First-principles data

| crystal | space group | case | method | result |
|---|---|---|---|---|
| ZrVNbSb | I4/mmm | - | PBEsol | K<sub>0</sub> 141 GPa |
| Co<sub>4</sub>PtAl<sub>5</sub> | P4/mmm | +1.6% (001) biaxial strain | SG4 | average DOS within approximately ±0.2 eV of the Fermi level 0.504 states/eV per atom; strain energy 5.083 meV per atom; average in-plane stress (tensile positive) 3.985 GPa |